DFT results

* indium phosphide, substitutional oxygen on the phosphorus site (OP), charge-neutral paramagnetic centers with 1 unpaired electron, N_def = 1×10^20 cm^-3: HSE06 (partly with r2SCAN force constants) + T-matrix and Boltzmann transport (remark: the same calculation in r2SCAN missed its lab check; leaves out scattering by the defect's spin or reorientation) mean phonon-defect scattering rate at 0.5 THz (force-constant perturbation only) 0.013 ns⁻¹, mean phonon-defect scattering rate at 1 THz (force-constant perturbation only) 0.33 ns⁻¹, mean phonon-defect scattering rate at 1.5 THz (force-constant perturbation only) 3.1 ns⁻¹, mean phonon-defect scattering rate at 2 THz (force-constant perturbation only) 21 ns⁻¹, mean phonon-defect scattering rate at 3 THz (force-constant perturbation only) 16 ns⁻¹
* one Ni atom on suspended single-layer 1H-NbS2 with two vertically aligned S vacancies, one per face: r2SCAN+rVV10 on rev-vdW-DF2 geometries (remark: not checked against measurements; noisy, as this method makes the sheet falsely magnetic) activation energy for penetration of the sheet from the site where it lands 0.98 eV
* layered hexagonal (held flat) AlN with Zn on 8.33% of the cation sites and Ti on 8.33% of the cation sites, stress-free, one quasi-random Al40Zn4Ti4N48 cell: r2SCAN+rVV10 cell volume per cation 19.96 Å^3, c/a 1.268
* free-standing α-Al2O3(0001) slab (corundum, R-3c) with 12 cation layers, indices defined for lattice constants 4.8, 4.8, 13.0 Å, nothing adsorbed: r2SCAN+rVV10 (remark: not checked against measurements) surface formation energy (mean of both faces) 2.1 J/m2, energy relative to the bulk α (corundum, R-3c) phase 218.4 meV per cation, size of the vacuum-level shift from one face to the other 0.00 eV
* gaseous Mo(C6H6)2, name: bis(benzene)molybdenum: PBE0-D3(BJ)//ωB97X-D3(BJ) (remark: not checked against measurements) vertical IP 5.27 eV, ionization energy (adiabatic) 5.31 eV
* Si(111)-Cl surface with 3.5 nm⁻² of additional adsorbed Cl on top of one Cl per top Si atom, lateral cell area of 1.15 nm²: HSE06//r2SCAN+rVV10 (remark: a rebuilt layer, which a real surface needn't reach; r2SCAN+rVV10 missed its lab check on level shifts) valence band maximum of the slab's upper half relative to vacuum -6.46 eV, local LUMO energy in the slab's upper half (vacuum level as zero) -5.42 eV
* reaction Co(EtCp)* → Co* + (EtCp)* on Co(0001): optB88-vdW//rev-vdW-DF2 (remark: this method puts whole depositions too far uphill) reaction energy with each species adsorbed separately 0.35 eV
* threefold-coordinated Ge atom with one dangling bond and three Ge neighbours, near the interface between GeO2 and Ge(001), 0.9 Å into the Ge from interface 1, total charge 0, reaction: Ge• + H2 → Ge-H + H: HISS (remark: one path at one site in one model; not checked against measurements) forward reaction barrier 1.40 eV, back-reaction barrier, Eb,rev 0.07 eV, energy difference between final and initial states, E_f − Ei 1.33 eV
* baddeleyite-type hafnium oxide, tin–vacancy defect pair (SnHf–VO), charge +1, spin 1/2, on the O site with 3 Hf at a mean 2.08 Å, about C1 symmetry, nucleus: O with 2 Hf at 2.04 to 2.12 Å and 1 Sn at 2.07 Å, 2.07 Å from the atom with the most spin: DFT-HSE06 (remark: this charge is never the stable one) p-orbital spin population in the atom's PAW sphere 0.068 electrons
* one added water molecule (whole or as two hydroxyls) in amorphous InGaZnO4 of low density (5.53 g/cm³), charge 0, as two hydroxyls, with O bonded to Ga at 1.94 Å, In at 2.27 Å, and O bonded to Zn at 1.94 Å, In at 2.09 Å: DFT-r2SCAN (remark: a learned potential made the glass) harmonic frequency of the defect's highest localized mode with the host clamped 3610 cm⁻¹, mean Bader charge on those oxygen atoms -1.28 e
* monoclinic Hf0.5Zr0.5O2 of space group P21/c doped with Y (3.12% of cation sites) and Gd (3.12% of cation sites), compensated by vacancies on 1.56% of O sites, fully relaxed Hf15Zr15YGdO63 supercell, one special quasi-random structure: r2SCAN+rVV10 Q_Bader(Y), mean 2.25 e, Q_Bader(Hf), mean 2.72 e, Q_Bader(Zr), mean 2.68 e, Q_Bader(Gd), mean 2.20 e, Q_Bader(O), mean -1.35 e
* HfO2 in the tetragonal P42/nmc phase with 12.5% gadolinium and 12.5% niobium substitution on the cation sublattice, fully relaxed Hf24Gd4Nb4O64 supercell, one special quasi-random structure: r2SCAN+rVV10 (remark: not checked against measurements; the tetragonal cell is distorted, and is tetragonal only on average) ε∞ (mean) 4.85